HgZn$_2$SbI$_3$ (Pmm2); r2SCAN+rVV10; magnetization M 0.00 Bohr magnetons per atom
CuAlS$_2$ (Pmc2$_1$); HSE06; magnetization M 0.00 Bohr magnetons per atom
SiNF (P6$_3$mc); r2SCAN+rVV10; magnetization M 0.00 Bohr magnetons per atom
CrTaO$_4$ (P2/m); r2SCAN+U (remark: the magnetic order is undecided); magnetization M 0.25 Bohr magnetons per atom
ordered MnGa$_{1.5}$Al$_{0.5}$O$_4$ (R$\bar{3}$m); r2SCAN+U; magnetization M 0.00 Bohr magnetons per atom
Mn$_2$TiO$_6$ (Pnnm); r2SCAN+U; magnetization M 0.00 Bohr magnetons per atom
Ac$_2$O$_3$ (Cmcm); r2SCAN; magnetization M 0.00 Bohr magnetons per atom
NaVO$_3$ (Cc); r2SCAN+rVV10; magnetization M 0.00 Bohr magnetons per atom
CuSCN (P6$_3$mc); HSE06; magnetization M 0.00 Bohr magnetons per atom
Lu$_2$FeCo$_3$ (P4$_3$32); r2SCAN; magnetization M 0.95 Bohr magnetons per atom
Rb2CdSnTe4 (I-42m); r2SCAN+rVV10; magnetization M 0.00 Bohr magnetons per atom
W$_2$Re$_2$CN (P$\bar{6}$m2); r2SCAN; magnetization M 0.00 Bohr magnetons per atom